First-principles data

Ti4O5 in I4/m, carbon on the oxygen site (5-fold site), 5% C by GFN1-xTB (tight binding) → density of states within about 0.4 eV of the Fermi level 2.045 states/eV per atom
V3Co in Pm-3n, Pt substituting for Co, 1 in 8 by BEEF-vdW → density of states within about 0.4 eV of the Fermi level 1.167 states/eV per atom